Computed values

Within vdW-DF-cx, Mn2Sn in #189 (FM state) is found to have a DOS within ~0.2 eV of EF of 0.869 states/eV per atom, a spin polarization near EF of -61.48 % and a highest spin magnetic moment among all atomic sites of 3.163 μ_B. Np in P4/nmm (+2.4% biaxial strain in the (001) plane) was studied in SOGGA11, where its DOS within ~0.2 eV of EF equals 2.374 states/eV per atom, its mean magnitude of the group velocity on the Fermi surface equals 1.896 10⁵ m/s, its energy difference ΔE with respect to the unstrained lattice equals 30.25 meV per atom and its mean in-plane stress σ∥ (positive = tensile) equals 10.02 GPa. Within DFT-LDA, Au2Ga2Sr in #129 (under an applied pressure of 3 GPa) is found to have a DOS within ~0.2 eV of EF of 0.421 states/eV per atom. Cu2GeS3 in #44 was studied in r2SCAN meta-GGA, where its DOS within ~0.2 eV of EF equals 0.060 states/eV per atom.